Calculated properties

Calculations on Ag4Au5Cu [P2/m] with r²SCAN (remark: doubtful: the cell and its end members may not have kept one structure) yield an energy of mixing from Ag9Cu and Au9Cu in the P2/m structure of -75.55 meV/atom.